Simulation summary

rhombohedral AgNO3 (R-3c, no. 167) by GGA-PBEsol → energy difference ΔE with respect to the R3c phase -0.060 meV atom⁻¹